DFT results

Task: estimate the GGA-PBEsol result for Tl2PbO2 in R-3m.
Answer: formation enthalpy -0.71 eV atom⁻¹